First-principles data

| compound | symmetry | system | method | remark | volume [Å³/atom] |
|---|---|---|---|---|---|
| MgO2Zn | P3m1 | [0001] axis strained uniaxially by -1% | PBE+D3(BJ) | - | 11.9 |
| NbO4V | Cmmm | under an applied pressure of 10 GPa | PBEsol | - | 10.3 |
| BiCsF4 | R-3m | under an applied pressure of 1.5 GPa | CHGNet 0.3.0 (machine-learned potential) | - | 19.6 |
| Cs2FeMnS4 | Imm2 | -1% biaxial strain parallel to (001) | PBE | not the ground state | 29.3 |
| AlCoNi2 | R-3m | - | PBEsol | - | 11.2 |
| Li3O16Ti8 | P-4m2 | [001] axis strained uniaxially by +3% | GFN1-xTB (tight binding) | - | 8.7 |
| O9Pb3Sn2Ti | Pm | - | LDA+U | - | 13.2 |
| ReWMo2O12 | I4mm | - | MACE-MPA-0 (machine-learned potential) | - | 14.4 |